Calculated properties

Crystal	System	Theory	Remark	Net spin moment of the cell [μB]	Largest spin moment on one atom [μB]
NaCl-type rubidium bromide	Rb_{i} (q = 0) center, 32-atom cell	LDA	doubtful	0.019	0.000